DFT results

the reaction [NbO(O2)(OH)2(H2O)2]⁻(aq) ⇌ [NbO(O2)(OH)3(H2O)]²⁻(aq) + H⁺(aq) (ligand, in any protonation state: peroxide) was studied in ωB97M-V/SMD//B3LYP-D4 with no outer waters and a literature proton hydration energy (remark: this method missed its lab check; the method's mean absolute error on like measurements is 4.1 log units), where its pKa at 25 °C equals 10.9 and its standard Gibbs energy of reaction at 25 °C equals 62.4 kJ/mol. Within PBE0-D3(BJ)/SMD//B3LYP-D4 with no outer waters and a literature proton hydration energy, the aqueous equilibrium [Ce(HO2)(H2O)7]³⁺ ⇌ [Ce(O2)(H2O)6]²⁺ + H2O + H⁺ (ligand, in any protonation state: peroxide) (remark: the same calculation in ωB97M-V/SMD missed its lab check; the method's mean absolute error on like measurements is 4.1 log units; a structure keeps a stray imaginary mode) is found to have a pKa at 25 °C of -7.0. the loss of H⁺ and H2O from [Ag(C3H4N2)(H2O)2]⁺ to give [Ag(C3H4N2)(OH)] in water (ligand, in any protonation state: imidazole) was studied in LC-ωPBE-D3(BJ)/SMD//B3LYP-D4 with no outer waters and a literature proton hydration energy (remark: the same calculation in ωB97M-V/SMD missed its lab check; the method's mean absolute error on like measurements is 4.1 log units), where its pKa at 25 °C equals 10.4. the aqueous acid–base equilibrium [WO(OH)3(H2O)2] ⇌ H⁺ + [WO(OH)4(H2O)]⁻ was studied in PBE0-D3(BJ)/SMD//B3LYP-D4 with 12 explicit outer waters (remark: the same calculation in ωB97M-V/SMD missed its lab check; the method's mean absolute error on like measurements is 2.2 log units), where its pKa at 25 °C equals 5.0. the aqueous equilibrium C6H6NO2⁺ ⇌ C6H5NO2 + H⁺ (ligand, in any protonation state: picolinate) was studied in LC-ωPBE-D3(BJ)/SMD//B3LYP-D4 with no outer waters and a literature proton hydration energy (remark: the same calculation in ωB97M-V/SMD missed its lab check; the method's mean absolute error on like measurements is 3.8 log units), where its pKa at 25 °C equals 0.5. the aqueous acid–base equilibrium [Ta(O2)(OH)3(H2O)2] ⇌ H⁺ + [Ta(O2)(OH)4(H2O)]⁻ (ligand, in any protonation state: peroxide) was studied in ωB97M-V/SMD//B3LYP-D4 with 12 explicit outer waters plus a DLPNO-CCSD(T) correction found without them (remark: the same calculation in ωB97M-V/SMD missed its lab check; the method's mean absolute error on like measurements is 1.9 log units), where its pKa at 25 °C equals 5.1. the aqueous-phase deprotonation reaction [Ru(OH)(H2O)5]²⁺ → [Ru(OH)2(H2O)4]⁺ + H⁺ was studied in LC-ωPBE-D3(BJ)/SMD//B3LYP-D4 with no outer waters and a literature proton hydration energy (remark: the same calculation in ωB97M-V/SMD missed its lab check; the method's mean absolute error on like measurements is 4.1 log units), where its pKa at 25 °C equals 1.4. Within PBE0-D3(BJ)/SMD//B3LYP-D4 with 12 explicit outer waters, the aqueous-phase deprotonation reaction [MoO(H2O)5]²⁺ → [Mo(OH)3(H2O)3]⁺ + H⁺ (remark: the same calculation in ωB97M-V/SMD missed its lab check; the method's mean absolute error on like measurements is 2.2 log units; a structure keeps a stray imaginary mode) is found to have a pKa at 25 °C of -2.4. Within ωB97M-V/SMD//B3LYP-D4 with 12 explicit outer waters plus a DLPNO-CCSD(T) correction found without them, the aqueous-phase deprotonation reaction [Al(C4H5O6)(H2O)4]²⁺ → [Al(C4H4O6)(H2O)4]⁺ + H⁺ (ligand, in any protonation state: L-tartrate) (remark: the same calculation in ωB97M-V/SMD missed its lab check; the method's mean absolute error on like measurements is 1.9 log units) is found to have a pKa at 25 °C of 0.2. the reaction [Ge(C3H2O4)(OH)3(H2O)]⁻(aq) ⇌ [Ge(C3H2O4)(OH)4]²⁻(aq) + H⁺(aq) (ligand, in any protonation state: malonate) was studied in PBE0-D3(BJ)/SMD//B3LYP-D4 with no outer waters and a literature proton hydration energy (remark: the same calculation in ωB97M-V/SMD missed its lab check; the method's mean absolute error on like measurements is 4.1 log units), where its pKa at 25 °C equals 6.2. Within r2SCAN-D4/SMD//B3LYP-D4 with 12 explicit outer waters, the reaction [Al(C10H12N2O8)]⁻ + H2O ⇌ [Al(C10H12N2O8)(OH)]²⁻ + H⁺ in aqueous solution (ligand, in any protonation state: ethylenediaminetetraacetate) (remark: the same calculation in ωB97M-V/SMD missed its lab check; the method's mean absolute error on like measurements is 2.6 log units) is found to have a pKa at 25 °C of 4.7. Within PBE0-D3(BJ)/SMD//B3LYP-D4 with 12 explicit outer waters, the aqueous acid–base equilibrium [Ni(C2O4)(H2O)4] ⇌ H⁺ + [Ni(C2O4)(OH)(H2O)3]⁻ (ligand, in any protonation state: oxalate) (remark: the same calculation in ωB97M-V/SMD missed its lab check; the method's mean absolute error on like measurements is 2.2 log units) is found to have a pKa at 25 °C of 7.4. the reaction [Al(C2H5NO2)(OH)(H2O)4]²⁺ ⇌ [Al(C2H4NO2)(OH)(H2O)3]⁺ + H2O + H⁺ in aqueous solution (ligand, in any protonation state: glycinate) was studied in DLPNO-CCSD(T)/CBS//B3LYP-D4 plus ωB97M-V/SMD solvation with no outer waters and a literature proton hydration energy (remark: the same calculation in ωB97M-V/SMD missed its lab check; the method's mean absolute error on like measurements is 4.4 log units), where its pKa at 25 °C equals -0.5. the aqueous equilibrium HF ⇌ F⁻ + H⁺ was studied in LC-ωPBE-D3(BJ)/SMD//B3LYP-D4 with no outer waters and a literature proton hydration energy (remark: the same calculation in ωB97M-V/SMD missed its lab check; the method's mean absolute error on like measurements is 3.8 log units), where its pKa at 25 °C equals 13.0. the loss of H⁺ and H2O from [Sb(OH)2(H2O)2]⁺ to give [Sb(OH)3] in water was studied in LC-ωPBE-D3(BJ)/SMD//B3LYP-D4 with no outer waters and a literature proton hydration energy (remark: the same calculation in ωB97M-V/SMD missed its lab check; the method's mean absolute error on like measurements is 4.1 log units), where its pKa at 25 °C equals -2.9. the reaction [Ge(C2H4NO2)(OH)4]⁻ + H2O ⇌ [Ge(C2H4NO2)(OH)5]²⁻ + H⁺ in aqueous solution (ligand, in any protonation state: glycinate) was studied in r2SCAN-D4/SMD//B3LYP-D4 with 12 explicit outer waters (remark: the same calculation in ωB97M-V/SMD missed its lab check; the method's mean absolute error on like measurements is 2.6 log units), where its pKa at 25 °C equals 13.9. Within r2SCAN-D4/SMD//B3LYP-D4 with no outer waters and a literature proton hydration energy, the aqueous-phase deprotonation [Al(H2O)6]³⁺ → [Al(OH)(H2O)5]²⁺ + H⁺ (remark: the same calculation in ωB97M-V/SMD missed its lab check; the method's mean absolute error on like measurements is 4.0 log units) is found to have a pKa at 25 °C of -1.2. Within ωB97M-V/SMD//B3LYP-D4 with 12 explicit outer waters, the aqueous equilibrium [MoO2(HPO4)(OH)(H2O)2]⁻ ⇌ [MoO2(PO4)(OH)(H2O)]²⁻ + H2O + H⁺ (ligand, in any protonation state: phosphate) (remark: this method missed its lab check; the method's mean absolute error on like measurements is 1.6 log units) is found to have a pKa at 25 °C of 5.7 and a standard Gibbs energy of reaction at 25 °C of 32.3 kJ/mol. the reaction [Zn(OH)3(H2O)]⁻(aq) ⇌ [Zn(OH)4]²⁻(aq) + H⁺(aq) was studied in ωB97M-V/SMD//B3LYP-D4 with 12 explicit outer waters plus a DLPNO-CCSD(T) correction found without them (remark: the same calculation in ωB97M-V/SMD missed its lab check; the method's mean absolute error on like measurements is 1.9 log units), where its pKa at 25 °C equals 13.0. Within ωB97M-V/SMD//B3LYP-D4 with 12 explicit outer waters, the aqueous-phase deprotonation reaction [Ce(HO2)(H2O)6]²⁺ → [Ce(HO2)(OH)(H2O)5]⁺ + H⁺ (ligand, in any protonation state: peroxide) (remark: this method missed its lab check; the method's mean absolute error on like measurements is 1.6 log units) is found to have a pKa at 25 °C of 8.4 and a standard Gibbs energy of reaction at 25 °C of 48.1 kJ/mol. the dissociation of HNO2 into H⁺ and NO2⁻ in aqueous solution (ligand, in any protonation state: nitrite) was studied in PBE0-D3(BJ)/SMD//B3LYP-D4 with no outer waters and a literature proton hydration energy (remark: the same calculation in ωB97M-V/SMD missed its lab check; the method's mean absolute error on like measurements is 3.8 log units), where its pKa at 25 °C equals 3.6. the aqueous acid–base equilibrium [Ta(HPO4)(OH)3(H2O)2] ⇌ H⁺ + [Ta(HPO4)(OH)4(H2O)]⁻ (ligand, in any protonation state: phosphate) was studied in r2SCAN-D4/SMD//B3LYP-D4 with no outer waters and a literature proton hydration energy (remark: the same calculation in ωB97M-V/SMD missed its lab check; the method's mean absolute error on like measurements is 4.0 log units), where its pKa at 25 °C equals 1.2. Within r2SCAN-D4/SMD//B3LYP-D4 with no outer waters and a literature proton hydration energy, the aqueous equilibrium [Bi(NH3)(H2O)7]³⁺ ⇌ [Bi(NH3)(OH)(H2O)5]²⁺ + H2O + H⁺ (remark: the same calculation in ωB97M-V/SMD missed its lab check; the method's mean absolute error on like measurements is 4.0 log units) is found to have a pKa at 25 °C of -0.8. the dissociation of C2HF3O2 into H⁺ and C2F3O2⁻ in aqueous solution (ligand, in any protonation state: trifluoroacetate) was studied in ωB97M-V/SMD//B3LYP-D4 with no outer waters and a literature proton hydration energy (remark: this method missed its lab check; the method's mean absolute error on like measurements is 3.0 log units), where its pKa at 25 °C equals -2.9 and its standard Gibbs energy of reaction at 25 °C equals -16.5 kJ/mol.